DFT results

1. Ge$_{2}$ZrF$_{8}$ in C2/m, no. 12, two-dimensional crystal, 1 layer: r2SCAN+rVV10 avg. NN distance r$_{NN}$ 1.952 Å, thickness between the outermost atoms 2.812 Å, unit-cell parameter a 7.232 Å, unit cell dimension b 9.113 Å
2. LaTiPt2Zn in I-4m2, (100) surface, 4.0 Å film: r²SCAN avg. NN distance r$_{NN}$ 2.594 Å, vertical distance between the film's topmost and bottommost nuclei 1.953 Å, minimum distance between any two atoms 2.483 Å
3. CeCo₂Ge₂ (100) in I4/mmm, no. 139, 8.0 Å slab: PBEsol avg. NN distance r$_{NN}$ 2.388 Å, vertical distance between the film's topmost and bottommost nuclei 6.431 Å, minimum distance between any two atoms 2.257 Å
4. Ru$_{3}$Ir$_{2}$Ni in P3m1, no. 156, (11-20) facet, 6.7 Å film: r²SCAN avg. NN distance r$_{NN}$ 2.519 Å, vertical distance between the film's topmost and bottommost nuclei 5.201 Å, minimum distance between any two atoms 2.386 Å
5. Ti$_{2}$NbPd$_{8}$ in C2/m, no. 12, (100) facet, 13.2 Å film: r²SCAN avg. NN distance r$_{NN}$ 2.608 Å, vertical distance between the film's topmost and bottommost nuclei 11.80 Å, minimum distance between any two atoms 2.458 Å
6. WCo5Al4 in P4/mmm, (110) surface, 7.8 Å film: r²SCAN avg. NN distance r$_{NN}$ 2.421 Å, vertical distance between the film's topmost and bottommost nuclei 6.202 Å, minimum distance between any two atoms 2.372 Å
7. Hf6Sn2Ge in P-62m, (10-10) surface, 19.6 Å film: r²SCAN avg. NN distance r$_{NN}$ 2.820 Å, vertical distance between the film's topmost and bottommost nuclei 17.86 Å, minimum distance between any two atoms 2.677 Å
8. TaNb$_{2}$Si$_{2}$ in P4/mbm, no. 127, (101) facet, 12.3 Å film: r²SCAN avg. NN distance r$_{NN}$ 2.515 Å, vertical distance between the film's topmost and bottommost nuclei 11.71 Å, minimum distance between any two atoms 2.380 Å
9. La2Zr2O5Te2 in I4/mmm, (101) surface, 8.1 Å film: HSE06 avg. NN distance r$_{NN}$ 2.268 Å, vertical distance between the film's topmost and bottommost nuclei 7.426 Å, minimum distance between any two atoms 1.916 Å
10. TiAl$_{6}$ in C2/m, no. 12, (100) facet, 4.7 Å film: r²SCAN avg. NN distance r$_{NN}$ 2.719 Å, vertical distance between the film's topmost and bottommost nuclei 3.543 Å, minimum distance between any two atoms 2.703 Å
11. ScZn2 in P63/mmc, (10-10) surface, 9.0 Å film: r²SCAN avg. NN distance r$_{NN}$ 2.700 Å, vertical distance between the film's topmost and bottommost nuclei 7.824 Å, minimum distance between any two atoms 2.534 Å
12. Ag$_{4}$SbSe$_{4}$ in C2/m, no. 12, (110) facet, 14.7 Å film: PBEsol avg. NN distance r$_{NN}$ 2.547 Å, vertical distance between the film's topmost and bottommost nuclei 14.58 Å, minimum distance between any two atoms 2.439 Å
13. MoFe$_{4}$ in I4/m, no. 87, (110) facet, 13.5 Å film: PBEsol avg. NN distance r$_{NN}$ 2.439 Å, vertical distance between the film's topmost and bottommost nuclei 12.52 Å, minimum distance between any two atoms 2.397 Å
14. ScTeSe$_{4}$ in C2/m, no. 12, two-dimensional crystal, 3 layers: r2SCAN+D3(BJ) (remark: doubtful: the cells may differ in a second way, such as a distortion that only some of them made, so their differences needn't come from the stated change) avg. NN distance r$_{NN}$ 2.663 Å, thickness between the outermost atoms 14.56 Å, average interlayer spacing 5.670 Å
15. Yb5Si3 in P63/mcm, (10-11) surface, 4.8 Å film: r²SCAN avg. NN distance r$_{NN}$ 2.783 Å, vertical distance between the film's topmost and bottommost nuclei 4.419 Å, minimum distance between any two atoms 2.556 Å
16. ordered Ga$_{0.2}$Al$_{0.8}$P$_{0.4}$As$_{0.6}$ in R3m, no. 160, (11-20) facet, 7.9 Å film: HSE06 avg. NN distance r$_{NN}$ 2.383 Å, vertical distance between the film's topmost and bottommost nuclei 6.557 Å, minimum distance between any two atoms 2.317 Å
17. silica (SiO$_{2}$), (10-11)-cut slab, about 14 Å thick, with S for the outermost O: PBEsol avg. NN distance r$_{NN}$ 1.646 Å, thickness between the outermost atoms 13.23 Å, distance from a substituent to the closest unsubstituted atom of the slab 2.117 Å
18. OsAl, (110)-cut slab, about 11 Å thick, with Ru for the outermost Os: PBEsol avg. NN distance r$_{NN}$ 2.566 Å, thickness between the outermost atoms 8.463 Å, distance from a substituent to the closest unsubstituted atom of the slab 2.539 Å
19. Ca$_{2}$CdBi$_{2}$ in Cmc2$_{1}$, no. 36, (010) facet, 17.5 Å film: HSE06 avg. NN distance r$_{NN}$ 3.052 Å, vertical distance between the film's topmost and bottommost nuclei 15.57 Å, minimum distance between any two atoms 2.902 Å
20. CaZnPb, (10-10)-cut slab, about 12 Å thick, with Hg for the outermost Zn: PBEsol avg. NN distance r$_{NN}$ 2.951 Å, thickness between the outermost atoms 11.37 Å, distance from a substituent to the closest unsubstituted atom of the slab 3.081 Å
21. Fe$_{2}$Pt$_{2}$Ni$_{3}$ in C2/m, no. 12, (100) facet, 4.1 Å film: PBEsol avg. NN distance r$_{NN}$ 2.437 Å, vertical distance between the film's topmost and bottommost nuclei 2.911 Å, minimum distance between any two atoms 2.410 Å
22. InGaNAs in P3m1, no. 156, (11-20) facet, 5.6 Å film: r²SCAN avg. NN distance r$_{NN}$ 2.074 Å, vertical distance between the film's topmost and bottommost nuclei 4.566 Å, minimum distance between any two atoms 1.842 Å
23. TaZn$_{8}$ in I4/mmm, no. 139, (100) facet, 12.3 Å film: r²SCAN avg. NN distance r$_{NN}$ 2.577 Å, vertical distance between the film's topmost and bottommost nuclei 10.96 Å, minimum distance between any two atoms 2.529 Å
24. Ti5WRu6, (001) film, about 13 Å thick ({110} on the underlying cubic axes), with Al for the outermost Ru: PBEsol avg. NN distance r$_{NN}$ 2.612 Å, thickness between the outermost atoms 11.43 Å, distance from a substituent to the closest unsubstituted atom of the slab 2.672 Å
25. Sr$_{2}$NiCu, (10-10)-cut slab, about 7 Å thick (on the ordered crystal's own axes), with Co for the outermost Cu: PBEsol avg. NN distance r$_{NN}$ 2.626 Å, thickness between the outermost atoms 5.784 Å, distance from a substituent to the closest unsubstituted atom of the slab 2.285 Å
26. Ca$_{2}$AsI in R-3m, no. 166, (11-20) facet, 4.3 Å film: HSE06 avg. NN distance r$_{NN}$ 2.872 Å, vertical distance between the film's topmost and bottommost nuclei 2.604 Å, minimum distance between any two atoms 2.785 Å
27. AgCu in P4/mmm, no. 123, (110) facet, 4.1 Å film: r²SCAN avg. NN distance r$_{NN}$ 2.577 Å, vertical distance between the film's topmost and bottommost nuclei 2.523 Å, minimum distance between any two atoms 2.439 Å
28. InSb$_{2}$Se in P-1, no. 2, (010) facet, 14.0 Å film: PBEsol avg. NN distance r$_{NN}$ 2.752 Å, vertical distance between the film's topmost and bottommost nuclei 12.54 Å, minimum distance between any two atoms 2.662 Å
29. CaTl$_{2}$Br$_{4}$ in C2/m, no. 12, (100) facet, 6.1 Å film: HSE06 avg. NN distance r$_{NN}$ 2.962 Å, vertical distance between the film's topmost and bottommost nuclei 3.849 Å, minimum distance between any two atoms 2.896 Å
30. HfNb$_{2}$MoC$_{4}$ in C2/m, no. 12, (010) facet, 7.9 Å film: r²SCAN avg. NN distance r$_{NN}$ 2.115 Å, vertical distance between the film's topmost and bottommost nuclei 6.370 Å, minimum distance between any two atoms 2.022 Å
31. Rb$_{2}$TiBr$_{4}$I$_{2}$ in C2/m, no. 12, (010) facet, 15.0 Å film: HSE06 avg. NN distance r$_{NN}$ 2.817 Å, vertical distance between the film's topmost and bottommost nuclei 15.11 Å, minimum distance between any two atoms 2.450 Å
32. Y3Cu2Zn4 in C2/m, (001) surface, 22.7 Å film: r²SCAN avg. NN distance r$_{NN}$ 2.659 Å, vertical distance between the film's topmost and bottommost nuclei 20.85 Å, minimum distance between any two atoms 2.468 Å